Simulation summary

| compound | space group | case | method | remark | result |
|---|---|---|---|---|---|
| tetragonal perovskite BaTiO3 | - | neutral Ti-on-Ba antisite (Ti_Ba), 40-atom simulation cell | WC | doubtful: the moment doesn't fit the electron count, so bands are partly filled on this k-mesh | total spin moment ms of the cell 0.901 μ_B; highest spin magnetic moment among all atomic sites 0.883 μ_B |
| VTaC2 | No. 166 | Mo-on-vanadium substitution (Mo_V), 25% Mo substitution | GGA-PBEsol | - | DOS near EF (about ±0.4 eV) 0.423 states/eV per atom |